When a free-standing 2.99 nm thick (10-10) film of Pt2Al3 (P-3m1) (25 atomic layers, both faces Al-terminated) is calculated with PBEsol on rescaled r2SCAN geometries (remark: not checked against measurements), the per-atom excess energy E_exc vs. bulk (0 K, extra atoms vs. Al metal) is 0.094 eV atom⁻¹ and the excess energy normalised by nominal surface area (T = 0 K, extra atoms referred to aluminum metal) is 1.42 J/m2.

When a free-standing 0.48 nm diameter [100] nanowire of AuAl2 (Fm-3m) (6 atoms per repeat, as Al4Au2) is calculated with DFT (r2SCAN) (remark: not checked against measurements), the E − E_bulk per atom at 0 K is 1.379 eV atom⁻¹ and the excess energy normalized by the nominal surface area at 0 K is 1.47 J/m2.